Q: What does HSE06 hybrid DFT give for orthorhombic AgNiCo₂F₈ in Cmmm, #65?
A: The calculated band gap is 1.03 eV.

Task: estimate the r2SCAN meta-GGA result for hexagonal Sc₆Zr₂Ag in P6̄2m, #189.
Answer: calculated band gap 0.00 eV